Formula & Symmetry & Method & Result \\
\hline
plutonium disulfide & No. 129 & DFT (r2SCAN) & PDOS(EF) of plutonium 6d orbitals per eV per atom of Pu 0.028; PDOS(EF) of plutonium 5f orbitals per eV per atom of Pu 0.53; PDOS(EF) of sulfur 3p orbitals per eV per atom of S 0.21 \\
Sn₃CuNb₁₂ & No. 47 & DFT (r2SCAN) & PDOS(EF) of niobium 4d orbitals per eV per atom of Nb 1.38; PDOS(EF) of copper 3d orbitals per eV per atom of Cu 0.34; PDOS(EF) of tin 5s orbitals per eV per atom of Sn 0.026; PDOS(EF) of tin 5p orbitals per eV per atom of Sn 0.31 \\
Ag₂SrAs₂ & No. 129 & DFT (r2SCAN) & PDOS(EF) of strontium 4d orbitals per eV per atom of Sr 0.17; PDOS(EF) of silver 4d orbitals per eV per atom of Ag 0.13; PDOS(EF) of arsenic 4s orbitals per eV per atom of As 0.027; PDOS(EF) of arsenic 4p orbitals per eV per atom of As 0.58 \\
Sn₂PdRh & No. 26 & DFT (r2SCAN) & PDOS(EF) of rhodium 4d orbitals per eV per atom of Rh 0.36; PDOS(EF) of palladium 4d orbitals per eV per atom of Pd 0.14; PDOS(EF) of tin 5s orbitals per eV per atom of Sn 0.050; PDOS(EF) of tin 5p orbitals per eV per atom of Sn 0.29 \\